Computed values

crystal, symmetry, case, lab value, theory, remark, result
Pb7GeO8, Cm, constrained to the Sn7GeO8 lattice, -, DFT-r2SCAN, -, conduction-band effective mass 0.50 m0
Nb2NPO, P2/m, -, -, PET-OMAD-S (machine-learned potential), -, lowest optical phonon frequency at Γ (imaginary shown as negative) -60.23 cm⁻¹
Rb4Si2GeCS2, Cm, "+2.4% uniaxial strain along [100], other dimensions held", -, DFT-PBE, -, conduction-band effective mass 0.26 m0
Na2CaNI, P4/mmm, "+3% uniaxial deformation along [100], cell otherwise fixed", -, PBE+D2, -, computed energy band gap 0.00 eV
TiMo2SnSe8, C2/m, on the lattice of TiMo2SnS8, -, DFT-PBEsol, -, computed energy band gap 0.00 eV
Cd5Se2Te3, C2/m, -, -, DFT-PBEsol, doubtful: it includes the strain energy of another functional's geometry, formation enthalpy -0.32 eV atom⁻¹
hexagonal palladium silicide, -, -, "a = 6.493 Å (Fe2P type), density 9.59 g/cm³", DFT-r2SCAN, -, a-axis length 6.474 Å; cell length c 3.510 Å; density 9.420 g cm⁻³; mean nearest-neighbour distance 2.462 Å; minimum first-shell distance around Pd 2.413 Å; maximum distance from Pd to its first-shell neighbors 2.854 Å
Cd5Se4Te, Imm2, -, -, Stillinger-Weber (force field), -, average volume per atom 28.9 A^3/atom